DFT results

In experiments on Ni (Fm-3m), the shear modulus is 79 GPa (fcc, polycrystal), the Young's modulus is 200 GPa (annealed) and the C11 is 248.1 GPa (fcc, 298 K). Ni (Fm-3m) was studied in LDA, where its average DOS within approximately ±0.2 eV of the Fermi level equals 1.631 states/eV per atom, its Fermi velocity averaged over the Fermi surface equals 2.907 10⁵ m/s, its spin polarization near the Fermi level equals -77.77 %, its modulus of rigidity (Hill average) equals 117.5 GPa, its Young's modulus (Voigt–Reuss–Hill average) equals 306.2 GPa and its c11 equals 356.1 GPa.
Within PBEsol, In1 Te2 (No. 164) (+2% biaxial strain in the (001) plane, other dimensions held) is found to have an average DOS within approximately ±0.2 eV of the Fermi level of 0.606 states/eV per atom.
Mo1 Se3 Y1 (No. 156) (+1.2% biaxial strain in the (0001) plane) was studied in PBE, where its average DOS within approximately ±0.2 eV of the Fermi level equals 0.555 states/eV per atom, its spin polarization near the Fermi level equals -8.21 % and its largest single-site spin moment (m_max) equals 1.051 μ_B.
Within AM05, B1 In1 Sb2 (No. 160) (at 3 GPa) is found to have an average DOS within approximately ±0.2 eV of the Fermi level of 0.255 states/eV per atom and a Fermi velocity averaged over the Fermi surface of 5.233 10⁵ m/s.
L12 Pt3Sn (No. 221) (-2.25% biaxial strain in the (110) plane) was studied in r2SCAN, where its average DOS within approximately ±0.2 eV of the Fermi level equals 0.283 states/eV per atom, its Fermi velocity averaged over the Fermi surface equals 3.308 10⁵ m/s, its strain energy per atom equals 14.27 meV/atom and its mean in-plane normal stress in the tension-positive convention equals -6.038 GPa.
Ag1 Ru1 (No. 65) was studied in PBEsol, where its average DOS within approximately ±0.2 eV of the Fermi level equals 1.288 states/eV per atom, its Fermi velocity averaged over the Fermi surface equals 3.756 10⁵ m/s, its spin polarization near the Fermi level equals 3.78 % and its largest single-site spin moment (m_max) equals 0.494 μ_B.
Within SCAN, N5 W4 Zr1 (No. 87) (remark: doubtful) is found to have an average DOS within approximately ±0.2 eV of the Fermi level of 0.329 states/eV per atom.
Within PBEsol, Co3 Ge2 Pt1 Si2 (No. 6) is found to have an average DOS within approximately ±0.2 eV of the Fermi level of 0.418 states/eV per atom.
Within PBE, purple plague (AuAl2) (No. 225) (at 8 GPa) is found to have an average DOS within approximately ±0.2 eV of the Fermi level of 0.285 states/eV per atom and a Fermi velocity averaged over the Fermi surface of 11.26 10⁵ m/s.
Al2 As1 Ga2 N2 P1 (No. 3) (+1.5% biaxial strain in the (001) plane) was studied in r2SCAN (remark: doubtful), where its average DOS within approximately ±0.2 eV of the Fermi level equals 0.065 states/eV per atom.
La2Ni2In (P4/mbm) was studied in PBE, where its average DOS within approximately ±0.2 eV of the Fermi level equals 0.743 states/eV per atom.
Within r2SCAN+SOC, Au1 Pd5 Sn2 (No. 38) (at 12 GPa) is found to have an average DOS within approximately ±0.2 eV of the Fermi level of 0.326 states/eV per atom.
In1 Li2 Si1 (No. 194) (at 2 GPa) was studied in PBE (remark: doubtful), where its average DOS within approximately ±0.2 eV of the Fermi level equals 0.464 states/eV per atom.
Within PBE, Gd2 P1 Se1 (No. 166) (+1.5% biaxial strain in the (0001) plane, other dimensions held) (remark: doubtful) is found to have an average DOS within approximately ±0.2 eV of the Fermi level of 0.589 states/eV per atom.
As measured, unstrained PbFe0.5Nb0.5O3 (alloy, rhombohedral perovskite, R3) has an ordered moment of 2.55 μB (polycrystal, for Fe, 4.2 K, neutron diffraction). Within PBE, Fe1 Nb1 O6 Pb2 (No. 123) (-1% biaxial strain in the (100) plane) is found to have an average DOS within approximately ±0.2 eV of the Fermi level of 0.286 states/eV per atom, a spin polarization near the Fermi level of -44.33 %, a largest single-site spin moment (m_max) of 3.392 μ_B, a strain energy per atom of 2.283 meV/atom and a mean in-plane normal stress in the tension-positive convention of -2.499 GPa.
A nanosheet of Ge3 S5 Te1 (on the lattice of Hf3S5Te) was studied in PBE+SOC, where its average DOS within approximately ±0.2 eV of the Fermi level equals 0.239 states/eV per atom.
Cd2 Se3 Sn1 (No. 139) (-1.2% biaxial strain in the (100) plane) was studied in PBE, where its average DOS within approximately ±0.2 eV of the Fermi level equals 0.184 states/eV per atom, its strain energy per atom equals 2.275 meV/atom and its mean in-plane normal stress in the tension-positive convention equals -1.095 GPa.
ordered Sn0.875Ge0.125 (No. 215) (+0.75% biaxial strain in the (110) plane) was studied in PBE, where its average DOS within approximately ±0.2 eV of the Fermi level equals 0.099 states/eV per atom, its strain energy per atom equals 0.921 meV/atom and its mean in-plane normal stress in the tension-positive convention equals 0.564 GPa.
Within r2SCAN, PtAgCu3 (R3m) (+3.6% biaxial strain in the (11-20) plane, other dimensions held) is found to have an average DOS within approximately ±0.2 eV of the Fermi level of 0.326 states/eV per atom.
Within WC, ordered In0.75Ga0.25Bi (No. 215) is found to have an average DOS within approximately ±0.2 eV of the Fermi level of 0.135 states/eV per atom.
Within PBEsol, TaNbRu2 (P4/mmm) (+3% biaxial strain in the (100) plane) is found to have an average DOS within approximately ±0.2 eV of the Fermi level of 0.892 states/eV per atom and a mean in-plane normal stress in the tension-positive convention of 12.69 GPa.
Within r2SCAN, hexagonal Pt2Si is found to have an average DOS within approximately ±0.2 eV of the Fermi level of 0.186 states/eV per atom.
Ni2AgCu3 (Pm) was studied in revPBE, where its average DOS within approximately ±0.2 eV of the Fermi level equals 0.619 states/eV per atom.
Within r2SCAN+rVV10, GeSiBi2Cl2 (Pmm2) (remark: doubtful) is found to have an average DOS within approximately ±0.2 eV of the Fermi level of 0.298 states/eV per atom.